MgOH<sub>3</sub>F<sub>3</sub> (R3c, No. 161)
functional: DFT-PBE
mean atomic volume: 8.3 Å^3/atom

ZrCuSi<sub>2</sub> (P4/nmm, No. 129)
functional: DFT-PBE
crystal density: 5.61 g/cc
energy above the convex hull of competing phases: 17 meV/atom
cohesive energy (E<sub>coh</sub>): 5.25 eV per atom
N(E<sub>F</sub>): 0.40 per eV per atom

Tl<sub>2</sub>ZnSnSe<sub>4</sub> (I-4, No. 82)
functional: HSEsol
mean atomic volume: 28.8 Å^3/atom

KCrP<sub>2</sub>Se<sub>7</sub> (C2, No. 5)
functional: DFT-r2SCAN
mean atomic volume: 28.3 Å^3/atom